r2SCAN+U shifted to the HSE06 gap gives rhombohedral Bi2NiGeO6 in R3 an onset of direct absorption at 1 per μm of 4.22 eV, a calculated onset above band gap of 0.16 eV, an onset of direct absorption at 10 per μm of 4.49 eV, a direct absorption at 589 nm of 0.00 per μm and an efficiency of an ideal solar cell 0.5 μm thick by direct absorption of 0.0 %.